Computed values

Within DFT-r2SCAN, Ta2Pt3S8 (Pbam) is found to have a mean longitudinal polar phonon of 17 meV.